## amorphous indium zinc oxide with an atomic In:Zn ratio of 1:1, O atom (bonded to 2 In and 2 Zn; 3.40 Å from the defect) at interstitial H (charge +1; as a hydroxyl; nearest metals Zn at 2.4 Å, Zn at 2.6 Å, In at 2.6 Å, In at 2.8 Å and In at 3.0 Å)
HSE06 on r2SCAN geometries results
remark: such values missed their lab check; a learned potential made the glass
nuclear quadrupole coupling constant C_Q of ¹⁷O: 2.61 MHz

## interstitial H near the interface of pseudomorphic Ge on Si(001), 2.7 Å into the Si from interface 1, bonded to 1 Ge + 1 Si at charge +1, bonded to 1 Si at charge -1
DFT-HSE06 results
remark: one site in one model; its depth differs with its charge; this method missed its lab check
effective correlation energy U_eff at charge state 0: -0.57 eV